DFT results

[GGA-PBEsol] monoclinic In₃PAsSb (Pm), silicon atom occupying an arsenic lattice site (site 1 of 2), site fraction 1/4: ΔE_sub = 1.19 eV
[BEEF-vdW] orthorhombic SrCuO₂, rhenium atom occupying a copper lattice site, site fraction 1/8 (remark: doubtful: it includes the strain energy of another functional's geometry): ΔE_sub = 0.50 eV
[GGA-PBEsol] orthorhombic Pt₅Al₃ (Pbam), gold atom occupying a platinum lattice site (next to 5 Al and 7 Pt), site fraction 1/20: ΔE_sub = 1.02 eV
[r²SCAN] Ca2PdZn4Si3 (P-4m2), Ag substituting for Zn (site 1 of 3), 1 in 12: ΔE_sub = 0.29 eV